Crystal  Symmetry  Case  Theory  Remark  Result
Rh₄Ru₄Mn₄SiGe₃  P4̄3m  -  r2SCAN meta-GGA  -  total magnetic moment per atom 1.02 μ_B/atom
Rh₃MgCa₂  -  (101̄0)-oriented film, film thickness ~10 Å, plane indexed on the ordered lattice  r2SCAN meta-GGA  -  density of electronic states g(E) within roughly 0.2 eV on either side of the Fermi level 0.659 states/eV per atom
Sn₂In  I4/mmm  (001)-oriented surface, 7.4 Å thin film  DFT-LDA  doubtful: it includes the strain energy of another functional's geometry  surface energy 0.58 J/m^2
Ni₂CoRu  P6̄m2  (112̄0)-oriented surface, 7.6 Å thin film  DFT (PBEsol)  -  workfunction 4.64 eV
In₇NP₆  Imm2  neutral P monovacancy (V_P) (site 3 of 3), 28 atoms/cell  HSE06 hybrid DFT  -  theoretical largest Eg near the Fermi energy 0.258 eV; theoretical gap between the highest occupied and lowest unoccupied levels 0.000 eV
CoAu2In2  P3m1  Cu substituting for Au (11-fold site), 1 in 12  r2SCAN meta-GGA  -  lattice parameter a 4.440 Å; length of lattice vector c 5.578 Å; mean dopant–neighbour distance over the 11 closest atoms 2.813 Å; relative change in volume per atom -1.088 %
Ti3Pd3SiGe2  P-62m  -  DFT-LDA  -  theoretical bandgap 0.00 eV
MoMgF₅  C2/c  Ca dopant on a Mg site (Ca_Mg), site fraction 1/4  HSE06 hybrid DFT  not the ground state; doubtful: it includes the strain energy of another functional's geometry  ΔE_sub -1.38 eV
CuIrHfSc  F4̄3m  (110)-oriented surface, 11.4 Å thin film  DFT (PBEsol)  -  density of electronic states g(E) within roughly 0.2 eV on either side of the Fermi level 0.721 states/eV per atom
Pt7Cu2  P-31m  neutral Cu vacancy, 27-atom cell  r2SCAN meta-GGA  -  density of electronic states g(E) within roughly 0.4 eV on either side of the Fermi level 1.051 states/eV per atom
AlCuNi  I4mm  (110)-oriented surface, 4.1 Å thin film  r2SCAN meta-GGA  -  workfunction 4.68 eV
Ni₃HfGe₂  P6₃/mmc  -  r2SCAN+rVV10  -  density of electronic states g(E) within roughly 0.4 eV on either side of the Fermi level 0.545 states/eV per atom
GaZr₄C  P4/mcc  -  LAK  -  density of electronic states g(E) within roughly 0.4 eV on either side of the Fermi level 0.815 states/eV per atom
CrAsSe  P2₁3  (001)-oriented surface, 6.0 Å thin film  PBEsol+DMFT  -  largest screened d-shell local moment in the paramagnetic phase 3.135 μB; largest equal-time local magnetic moment of any d shell 3.404 μB
RbNaZnS2  C2/c  neutral S vacancy, 30-atom cell  HSE06 hybrid DFT  -  theoretical largest Eg near the Fermi energy 2.407 eV; theoretical gap between the highest occupied and lowest unoccupied levels 2.407 eV
Mg2Pb2SnS5  R3m  -  PET-OMat-S (machine-learned potential)  -  average volume per atom 22.9 Å3/atom
Cu₆Pd₆Ca  C2/m  neutral Cu monovacancy (V_Cu) (site 2 of 2), 26-atom simulation cell, with respect to the elemental phases  BEEF-vdW  doubtful: it includes the strain energy of another functional's geometry  E_f 0.83 eV
MnIr2Co  I-4m2  (100) surface, 3.6 Å film  MACE-MPA-0 (machine-learned potential)  -  surface energy 2.30 J/m^2
Mg₂BeSeS₂  Cm  -  MGGAC  -  theoretical bandgap 3.99 eV
Ga₃Zn₄AgSr₂  C222  Pb dopant on a Ga site (Pb_Ga) (5-fold site), site fraction 1/9  DFT (PBEsol)  -  lattice parameter a 6.222 Å; unit-cell edge length b 6.204 Å; length of lattice vector c 10.60 Å; mean dopant–neighbour distance over the 5 closest atoms 2.793 Å; relative change in volume per atom 2.273 %
AgSn2Sb  R-3m  -  PET-OMat-S (machine-learned potential)  -  average volume per atom 27.0 Å3/atom
Nb2TeSeS2  Pm  -  rev-vdW-DF2  doubtful: it includes the strain energy of another functional's geometry  heat of formation -0.95 eV per atom
CoAlCl6  C2  sheet, 1 layer  evGW0@r2SCAN  -  theoretical minimum vertical band gap 5.720 eV
AlGa₂InP₄  P3m1  (112̄0)-oriented surface, 9.8 Å thin film  HISS  -  theoretical bandgap 2.51 eV